compound	space group	theory	remark	result
In4AlGaP2Sb4	P1	MS2	doubtful: it includes the strain energy of another functional's geometry	mixing energy relative to In2AlPSb2 and In2GaPSb2 in the Cm structure 0.317 meV/atom
ordered Sn0.4Ge0.6Se0.2Te0.8	R3m	rVV10	-	incompressibility 34 GPa
ordered AlAs0.25Sb0.75	R3m	HSE06 hybrid DFT	-	ΔHf -0.34 eV per atom
CeSH	P6_3/mmc	r2SCAN meta-GGA	-	density of electronic states g(E) within roughly 0.2 eV on either side of the Fermi level 0.875 states/eV per atom; DOS spin polarization near EF 99.85 %; max. atomic spin moment ms 0.897 μ_B
Ag4Zn2Ga	Cmmm	DFT (PBEsol)	-	density of electronic states g(E) within roughly 0.2 eV on either side of the Fermi level 0.317 states/eV per atom
Zr8Co2NiPt	P422	MS-PBEl	-	V/N 18.7 Å^3/atom
PbCO2Cl	C2/m	r²SCAN+rVV10	-	ΔHf -1.40 eV per atom
ordered SrBa0.5Ca0.5MgPAs	Cm	DFT-LDA	-	V/N 26.6 Å^3/atom